{"formula": "Ca2ZnRuO6", "sg": "C2/m", "xc": "r2SCAN", "ratio of bulk to shear moduli (K/G)": 3.40, "longitudinal acoustic velocity [km s⁻¹]": 6.55, "sound velocity vT (shear mode) [km s⁻¹]": 3.01, "vm [km s⁻¹]": 3.39, "Debye temperature θD [K]": 447, "minimum lattice thermal conductivity [W m-1 K-1]": 1.4}
{"formula": "Ta4NiGa", "sg": "#124", "xc": "r2SCAN", "remark": "metallic, and in good metals electrons carry most of the heat", "ratio of bulk to shear moduli (K/G)": 1.61, "longitudinal acoustic velocity [km s⁻¹]": 5.17, "sound velocity vT (shear mode) [km s⁻¹]": 3.01, "vm [km s⁻¹]": 3.34, "Debye temperature θD [K]": 394, "minimum lattice thermal conductivity [W m-1 K-1]": 0.98}
{"formula": "Tl3AsSe3", "sg": "#160", "xc": "r2SCAN+rVV10", "ratio of bulk to shear moduli (K/G)": 3.28, "longitudinal acoustic velocity [km s⁻¹]": 2.15, "sound velocity vT (shear mode) [km s⁻¹]": 1.00, "vm [km s⁻¹]": 1.12, "Debye temperature θD [K]": 109, "minimum lattice thermal conductivity [W m-1 K-1]": 0.25}
{"formula": "half-Heusler LiZnAs", "sg": "F-43m", "xc": "r2SCAN", "ratio of bulk to shear moduli (K/G)": 1.30, "longitudinal acoustic velocity [km s⁻¹]": 5.10, "sound velocity vT (shear mode) [km s⁻¹]": 3.14, "vm [km s⁻¹]": 3.47, "Debye temperature θD [K]": 400, "minimum lattice thermal conductivity [W m-1 K-1]": 0.95}
{"formula": "TiCoNiGa", "sg": "#216", "xc": "r2SCAN", "remark": "metallic, and in good metals electrons carry most of the heat", "ratio of bulk to shear moduli (K/G)": 1.84, "longitudinal acoustic velocity [km s⁻¹]": 6.29, "sound velocity vT (shear mode) [km s⁻¹]": 3.53, "vm [km s⁻¹]": 3.93, "Debye temperature θD [K]": 505, "minimum lattice thermal conductivity [W m-1 K-1]": 1.4}
{"formula": "HfMn3", "sg": "#156", "xc": "r2SCAN", "remark": "metallic, and in good metals electrons carry most of the heat", "ratio of bulk to shear moduli (K/G)": 0.99, "longitudinal acoustic velocity [km s⁻¹]": 4.60, "sound velocity vT (shear mode) [km s⁻¹]": 3.01, "vm [km s⁻¹]": 3.30, "Debye temperature θD [K]": 394, "minimum lattice thermal conductivity [W m-1 K-1]": 0.95}
{"formula": "Mg2MnNb2O8", "sg": "#15", "xc": "r2SCAN+U", "ratio of bulk to shear moduli (K/G)": 2.24, "longitudinal acoustic velocity [km s⁻¹]": 6.98, "sound velocity vT (shear mode) [km s⁻¹]": 3.69, "vm [km s⁻¹]": 4.12, "Debye temperature θD [K]": 546, "minimum lattice thermal conductivity [W m-1 K-1]": 1.6}
{"formula": "Sc3Pd2In4", "sg": "#174", "xc": "r2SCAN", "remark": "metallic, and in good metals electrons carry most of the heat", "ratio of bulk to shear moduli (K/G)": 1.81, "longitudinal acoustic velocity [km s⁻¹]": 4.68, "sound velocity vT (shear mode) [km s⁻¹]": 2.64, "vm [km s⁻¹]": 2.94, "Debye temperature θD [K]": 320, "minimum lattice thermal conductivity [W m-1 K-1]": 0.74}
{"formula": "Ba2LaBiO6", "sg": "#14", "xc": "r2SCAN", "ratio of bulk to shear moduli (K/G)": 2.39, "longitudinal acoustic velocity [km s⁻¹]": 5.06, "sound velocity vT (shear mode) [km s⁻¹]": 2.62, "vm [km s⁻¹]": 2.94, "Debye temperature θD [K]": 340, "minimum lattice thermal conductivity [W m-1 K-1]": 0.87}
{"formula": "Bi3ScTi3O12", "sg": "Pc", "xc": "r2SCAN", "ratio of bulk to shear moduli (K/G)": 1.75, "longitudinal acoustic velocity [km s⁻¹]": 5.05, "sound velocity vT (shear mode) [km s⁻¹]": 2.88, "vm [km s⁻¹]": 3.20, "Debye temperature θD [K]": 411, "minimum lattice thermal conductivity [W m-1 K-1]": 1.1}
{"formula": "BiP4O12", "sg": "C2/c", "xc": "r2SCAN", "ratio of bulk to shear moduli (K/G)": 1.20, "longitudinal acoustic velocity [km s⁻¹]": 4.71, "sound velocity vT (shear mode) [km s⁻¹]": 2.96, "vm [km s⁻¹]": 3.26, "Debye temperature θD [K]": 414, "minimum lattice thermal conductivity [W m-1 K-1]": 1.1}
{"formula": "Al2GeS4", "sg": "C2/m", "xc": "r2SCAN", "ratio of bulk to shear moduli (K/G)": 1.72, "longitudinal acoustic velocity [km s⁻¹]": 6.24, "sound velocity vT (shear mode) [km s⁻¹]": 3.57, "vm [km s⁻¹]": 3.97, "Debye temperature θD [K]": 441, "minimum lattice thermal conductivity [W m-1 K-1]": 1.0}